First-principles data

Compound & Case & Method & W-N Wiberg bond order (bond to the leaving group) & Intrinsic atomic orbital charge on the central W [e] & Intrinsic atomic orbital charge on the leaving N [e] \\
\hline
the second intermediate in the aqueous cleavage of the W-N bond of WO2(OH)-NHWO2OH (a cluster model of the oxidised surface of a nitride of W) by H3PO4 & 3 further explicit waters, etchant at 1 mol/L, a path on which the metal first binds the new group; at this point: with the bond whole and a new group other than water on the metal & ωB97M-V/SMD//B3LYP-D4 & 0.45 & 2.03 & -0.94 \\